Computed values

Ag2GeTe4Zn (I-42m); DFT-HSE06; calculated band gap: 0.34 eV
Ag4Zn5Ga2 (P2/m); DFT-r2SCAN; number of electrons in occupied 4p states per Ga atom: 2.8; barycentre of the filled part of the Ga 4p band referenced to the Fermi energy: -4.00 eV
ZrP5 (P21/m); DFT-HSE06; size of the largest magnetic moment inside any zirconium atomic sphere: 0.25 μB
As4Cd2SiSn (I-42m); r²SCAN+rVV10; imaginary part of the interband dielectric function at 0.5 eV: 3.6; imaginary part of the interband dielectric function at 0.75 eV: 4.6; imaginary part of the interband dielectric function at 1 eV: 6.3; imaginary part of the interband dielectric function at 1.25 eV: 4.5; imaginary part of the interband dielectric function at 1.5 eV: 4.2; imaginary part of the interband dielectric function at 2 eV: 4.9